According to RPBE//rev-vdW-DF2, MoO(OH)Br2* → MoOBr2* + OH* on Mo(110) (remark: this method puts whole depositions too far uphill) has a surface reaction energy ΔE, each adsorbate in its own cell of -0.07 eV.
According to one-shot HSE06 on r2SCAN+rVV10 orbitals and geometries, a free-standing HfO2 slab (parent phase: polar orthorhombic Pca21, orientation: (100), cation layers: 6) (polar axis along c, 3 H2O adsorbed on each surface per 25 Å² cell) (remark: not checked against measurements; some molecules are loosely bound and turn easily; sensitive to the arrangement of H) has an ionization potential change ΔI compared with the bare slab (bulk valence band top to vacuum level, both faces averaged) of -1.63 eV.